Simulation summary

* Ni2As [Fm-3m]: GAM C44 63.26 GPa, isotropically averaged Drude plasma energy 6.175 eV, ⟨ρλ⟩ (orientational average) 6.532 10⁻¹⁶ Ω m², isotropic Poisson ratio (VRH) 0.366
* Y2ZrP3 [I4/mmm]: MACE-MPA-0 (machine-learned potential) C44 57.26 GPa, isotropic Poisson ratio (VRH) 0.214, longitudinal acoustic velocity (polycrystalline average) 6.543 km s⁻¹, transverse elastic wave velocity in the polycrystal 3.948 km s⁻¹, elastic Debye temperature θ_D 469.8 K
* HfAuCuZn [F-43m]: HSE06 C44 58.84 GPa, isotropic Poisson ratio (VRH) 0.391
* Al5P2As2Sb [I-4m2]: PET-OMAD-S (machine-learned potential) C44 46.90 GPa, isotropic Poisson ratio (VRH) 0.281, Vickers hardness predicted by an empirical model 5.349 GPa, longitudinal acoustic velocity (polycrystalline average) 5.862 km s⁻¹, transverse elastic wave velocity in the polycrystal 3.234 km s⁻¹, elastic Debye temperature θ_D 377.5 K
* HfSnSe [P4/nmm]: PET-OMAD-S (machine-learned potential) C44 37.58 GPa, isotropic Poisson ratio (VRH) 0.291, longitudinal acoustic velocity (polycrystalline average) 4.175 km s⁻¹, transverse elastic wave velocity in the polycrystal 2.265 km s⁻¹, elastic Debye temperature θ_D 272.4 K
* La2Sc2Sn2N [I4/mmm]: PET-MAD-S 1.6 (machine-learned potential) C44 25.16 GPa, isotropic Poisson ratio (VRH) 0.238, longitudinal acoustic velocity (polycrystalline average) 4.246 km s⁻¹, transverse elastic wave velocity in the polycrystal 2.489 km s⁻¹, elastic Debye temperature θ_D 281.9 K
* KLuIn2Br6 [R3]: PET-OMat-S (machine-learned potential) C44 4.98 GPa, isotropic Poisson ratio (VRH) 0.374, longitudinal acoustic velocity (polycrystalline average) 2.018 km s⁻¹, transverse elastic wave velocity in the polycrystal 0.906 km s⁻¹, elastic Debye temperature θ_D 89.64 K
* HfPtPd2 [P4/mmm]: SevenNet-0 (machine-learned potential) C44 57.89 GPa, isotropic Poisson ratio (VRH) 0.371, longitudinal acoustic velocity (polycrystalline average) 4.310 km s⁻¹, transverse elastic wave velocity in the polycrystal 1.952 km s⁻¹, elastic Debye temperature θ_D 258.7 K
* CrNiO3 [R-3]: CHGNet 0.3.0 (machine-learned potential) C44 46.49 GPa, isotropic Poisson ratio (VRH) 0.359, longitudinal acoustic velocity (polycrystalline average) 5.866 km s⁻¹, transverse elastic wave velocity in the polycrystal 2.753 km s⁻¹, elastic Debye temperature θ_D 428.9 K
* Co5Ni [P4/mmm]: SevenNet-0 (machine-learned potential) C44 81.34 GPa, isotropic Poisson ratio (VRH) 0.312, longitudinal acoustic velocity (polycrystalline average) 5.081 km s⁻¹, transverse elastic wave velocity in the polycrystal 2.655 km s⁻¹, elastic Debye temperature θ_D 399.5 K
* RbScGeBr6 [P312]: PET-OMat-S (machine-learned potential) C44 4.37 GPa, isotropic Poisson ratio (VRH) 0.329, longitudinal acoustic velocity (polycrystalline average) 2.324 km s⁻¹, transverse elastic wave velocity in the polycrystal 1.173 km s⁻¹, elastic Debye temperature θ_D 116.5 K
* CrPt5 [P-62m]: SevenNet-l3i5 (machine-learned potential) (remark: not the ground state) C44 46.30 GPa, isotropic Poisson ratio (VRH) 0.383, longitudinal acoustic velocity (polycrystalline average) 3.885 km s⁻¹, transverse elastic wave velocity in the polycrystal 1.695 km s⁻¹, elastic Debye temperature θ_D 229.7 K
* K2TeO3 [P321]: MACE-MPA-0 (machine-learned potential) C44 7.96 GPa, isotropic Poisson ratio (VRH) 0.281, longitudinal acoustic velocity (polycrystalline average) 3.425 km s⁻¹, transverse elastic wave velocity in the polycrystal 1.889 km s⁻¹, elastic Debye temperature θ_D 225.9 K
* Gd2Ni2GeSi [P-6m2]: PET-OMat-S (machine-learned potential) C44 39.84 GPa, isotropic Poisson ratio (VRH) 0.347, longitudinal acoustic velocity (polycrystalline average) 4.048 km s⁻¹, transverse elastic wave velocity in the polycrystal 1.957 km s⁻¹, elastic Debye temperature θ_D 245.9 K
* Au3TaTe4 [P-43m]: PBEsol C44 15.85 GPa, isotropic Poisson ratio (VRH) 0.263, longitudinal acoustic velocity (polycrystalline average) 2.426 km s⁻¹, transverse elastic wave velocity in the polycrystal 1.376 km s⁻¹, elastic Debye temperature θ_D 146.9 K
* AgPdZn2 [P4/mmm]: PET-OMAD-S (machine-learned potential) (remark: doubtful: it relaxed to a cell whose proportions differ from the given one's by over 8%) C44 70.63 GPa, isotropic Poisson ratio (VRH) 0.382, longitudinal acoustic velocity (polycrystalline average) 4.217 km s⁻¹, transverse elastic wave velocity in the polycrystal 1.842 km s⁻¹, elastic Debye temperature θ_D 254.9 K
* Ga3Al2PAs4 [R3m]: PET-MAD-S 1.6 (machine-learned potential) C44 36.31 GPa, isotropic Poisson ratio (VRH) 0.247, Vickers hardness predicted by an empirical model 6.277 GPa, longitudinal acoustic velocity (polycrystalline average) 5.291 km s⁻¹, transverse elastic wave velocity in the polycrystal 3.068 km s⁻¹, elastic Debye temperature θ_D 360.0 K
* Mg3SnTe4 [P4/mmm]: vdW-DF C44 25.34 GPa, isotropic Poisson ratio (VRH) 0.223, longitudinal acoustic velocity (polycrystalline average) 4.043 km s⁻¹, transverse elastic wave velocity in the polycrystal 2.414 km s⁻¹, elastic Debye temperature θ_D 255.3 K
* MgScPtZn [F-43m]: LDA C44 72.18 GPa, isotropic Poisson ratio (VRH) 0.332, longitudinal acoustic velocity (polycrystalline average) 4.552 km s⁻¹, transverse elastic wave velocity in the polycrystal 2.284 km s⁻¹, elastic Debye temperature θ_D 301.7 K
* ScGaAl2N4 [P4mm]: PET-MAD-S 1.6 (machine-learned potential) C44 209.8 GPa, isotropic Poisson ratio (VRH) 0.203, longitudinal acoustic velocity (polycrystalline average) 9.614 km s⁻¹, transverse elastic wave velocity in the polycrystal 5.866 km s⁻¹, elastic Debye temperature θ_D 914.6 K
* HfCuAl5 [P4/mmm]: PET-OMat-S (machine-learned potential) C44 47.97 GPa, isotropic Poisson ratio (VRH) 0.286, longitudinal acoustic velocity (polycrystalline average) 5.463 km s⁻¹, transverse elastic wave velocity in the polycrystal 2.989 km s⁻¹, elastic Debye temperature θ_D 387.4 K
* Sc3ZnIn3Si2 [P-62m]: PET-OMAD-S (machine-learned potential) C44 40.73 GPa, isotropic Poisson ratio (VRH) 0.297, longitudinal acoustic velocity (polycrystalline average) 4.808 km s⁻¹, transverse elastic wave velocity in the polycrystal 2.583 km s⁻¹, elastic Debye temperature θ_D 320.9 K
* Pd4AuGaP [P4/mmm]: PBEsol C44 43.58 GPa, isotropic Poisson ratio (VRH) 0.371, longitudinal acoustic velocity (polycrystalline average) 4.679 km s⁻¹, transverse elastic wave velocity in the polycrystal 2.120 km s⁻¹, elastic Debye temperature θ_D 289.1 K
* InGa2Sb3 [I-4m2]: PBEsol C44 33.37 GPa, isotropic Poisson ratio (VRH) 0.269, Vickers hardness predicted by an empirical model 3.970 GPa, longitudinal acoustic velocity (polycrystalline average) 3.846 km s⁻¹, transverse elastic wave velocity in the polycrystal 2.163 km s⁻¹, elastic Debye temperature θ_D 229.3 K
* AuAlS2 [R-3m]: MACE-MPA-0+D3(BJ) (machine-learned potential) C44 15.31 GPa, isotropic Poisson ratio (VRH) 0.345, longitudinal acoustic velocity (polycrystalline average) 4.436 km s⁻¹, transverse elastic wave velocity in the polycrystal 2.160 km s⁻¹, elastic Debye temperature θ_D 270.5 K
* PdAu2In [P4/mmm]: PET-OMAD-S (machine-learned potential) C44 38.19 GPa, isotropic Poisson ratio (VRH) 0.404, longitudinal acoustic velocity (polycrystalline average) 3.511 km s⁻¹, transverse elastic wave velocity in the polycrystal 1.411 km s⁻¹, elastic Debye temperature θ_D 185.3 K
* SrLaNO [R3m]: PET-OMat-S (machine-learned potential) C44 41.72 GPa, isotropic Poisson ratio (VRH) 0.284, longitudinal acoustic velocity (polycrystalline average) 5.300 km s⁻¹, transverse elastic wave velocity in the polycrystal 2.911 km s⁻¹, elastic Debye temperature θ_D 366.1 K
* Ga3AlN3P [P3m1]: SevenNet-0 (machine-learned potential) C44 42.59 GPa, isotropic Poisson ratio (VRH) 0.317, Vickers hardness predicted by an empirical model 6.918 GPa, longitudinal acoustic velocity (polycrystalline average) 6.023 km s⁻¹, transverse elastic wave velocity in the polycrystal 3.117 km s⁻¹, elastic Debye temperature θ_D 435.1 K
* Mg6SnAl [P4/mmm]: PET-MAD-S 1.6 (machine-learned potential) C44 30.03 GPa, isotropic Poisson ratio (VRH) 0.233, longitudinal acoustic velocity (polycrystalline average) 5.427 km s⁻¹, transverse elastic wave velocity in the polycrystal 3.201 km s⁻¹, elastic Debye temperature θ_D 380.6 K
* Cd7Se5Te2 [R3m]: PBEsol C44 12.72 GPa, isotropic Poisson ratio (VRH) 0.362, longitudinal acoustic velocity (polycrystalline average) 3.438 km s⁻¹, transverse elastic wave velocity in the polycrystal 1.601 km s⁻¹, elastic Debye temperature θ_D 173.1 K
* CsRbTe [F-43m]: HSE06 C44 4.20 GPa, isotropic Poisson ratio (VRH) 0.316, longitudinal acoustic velocity (polycrystalline average) 2.274 km s⁻¹, transverse elastic wave velocity in the polycrystal 1.180 km s⁻¹, elastic Debye temperature θ_D 102.5 K
* Sc2AgGa [P4/mmm]: PET-OMAD-S (machine-learned potential) C44 58.70 GPa, isotropic Poisson ratio (VRH) 0.320, longitudinal acoustic velocity (polycrystalline average) 4.685 km s⁻¹, transverse elastic wave velocity in the polycrystal 2.410 km s⁻¹, elastic Debye temperature θ_D 302.0 K